| Compound | Space group | Case | Functional | Result |
|---|---|---|---|---|
| VLiNBr | P$\bar{6}$m2 | under an applied pressure of 2 GPa | PBE+D3(BJ) | net magnetic moment 0.10 μB per atom |
| In2AlAs3 | I-4m2 | - | LAK | formation energy -0.48 eV per atom |